formula & space group & case & functional & remark & result \\
\hline
RbCuZnS2 & Cmme & - & AM05 & doubtful: it includes the strain energy of another functional's geometry & E_f -0.70 eV per atom \\
tetragonal Pb2SSe & I41/amd & (110) slab, film thickness 8.5 Å & DFT-PBEsol & - & electron affinity (EA) 3.54 eV \\
Ba6RhSb2 & P31m & neutral Sb vacancy, 27-atom cell, from the pure elements & DFT (r2SCAN) & doubtful: it includes the strain energy of another functional's geometry & energy of formation 3.83 eV \\
Ir2In5 & C2/c & (001) surface, 7.6 Å film & DFT-PBEsol & - & work function 4.20 eV \\
La2Al2Ge & Cmcm & (100) surface, 8.2 Å film & hybrid DFT (HSE06) & doubtful: it includes the strain energy of another functional's geometry & specific surface energy 1.06 J/m² \\
tetragonal Sc2PdCu2 & I4/mmm & (110) slab, film thickness 11.6 Å & DFT (r2SCAN) & - & work function 3.79 eV \\
NiTe & R3m & (11-20) surface, 10.3 Å film & r2SCAN+rVV10+SOC & doubtful: it includes the strain energy of another functional's geometry & specific surface energy 0.73 J/m² \\
Na3GaI4 & I4/mmm & Sn substituting for Ga, 1 in 4 & optB86b-vdW & doubtful & net spin magnetisation per cell 0.336 Bohr magnetons; largest local magnetic moment (spin contribution) 0.106 Bohr magnetons \\
tetragonal TiMo2 & I4/mmm & (110) slab, film thickness 11.0 Å & DFT (r2SCAN) & - & density of states within about 0.2 eV of the Fermi energy 0.849 states/eV per atom \\
CrMnAl2 & P4mm & - & r2SCAN+rVV10 & - & atomic volume 12.3 A^3/atom \\
rhombohedral Ba2NiCu & R3m & (11-20) slab, film thickness 4.3 Å & r2SCAN+rVV10 & - & density of states within about 0.2 eV of the Fermi energy 0.960 states/eV per atom \\
monoclinic Bi3SbS3Te3 & Cm & neutral antisite Te on the S sublattice (Te_S) (next to 3 Bi and 3 Sb), pure-element reservoirs, 30-atom supercell & rVV10 & - & energy of formation 0.81 eV \\